DFT results

crystal & symmetry & system & theory & remark & formation enthalpy [eV] \\
\hline
ordered Ti5Ge1.5Si1.5 & #189 & neutral missing Ti atom (5-fold site), 32-atom supercell, elemental reference states & PBEsol & - & 3.41 \\
SrMnSn & #129 & neutral missing Sr atom, 24-atom supercell, elemental reference states & PBEsol & - & 2.70 \\
TaNb5Ir2 & P-4m2 & neutral Ir-on-Ta antisite, 32-atom cell, from the pure elements & r²SCAN+SOC & doubtful: it includes the strain energy of another functional's geometry & 0.17 \\
Hf3S5Te & #157 & neutral S-on-Te antisite defect, 54-atom supercell, elemental reference states & rVV10 & - & -1.46 \\
ordered Cd0.25Zn0.75Te & #25 & neutral missing Zn atom (site 1 of 2), 32-atom supercell, elemental reference states & WC & doubtful & 1.73 \\
ordered BaMg0.5Zn1.5Ga2 & #115 & neutral missing Ga atom (site 1 of 3), 30-atom supercell, elemental reference states & HSE06 & doubtful: it includes the strain energy of another functional's geometry & 0.94 \\
YSc2Zn & #123 & neutral B interstitial defect, 32-atom supercell, elemental reference states & PBEsol & - & 0.05 \\
Ag3In4Sn & #156 & neutral N interstitial defect, 32-atom supercell, elemental reference states & HSE06 & doubtful: it includes the strain energy of another functional's geometry & 2.07 \\